Simulation summary

amorphous La2O3 on amorphous SiO2, O atom (bonded to 4 La at 2.23 to 2.73 Å; 1.6 Å into the amorphous La2O3 from the interface) in a stack; r2SCAN ΔSCF on HSE06 geometries (remark: atoms' shifts narrowly missed their lab check; one small model of the interface); core-level O 1s binding-energy shift (relative to the mean line inside the amorphous La2O3) 0.46 eV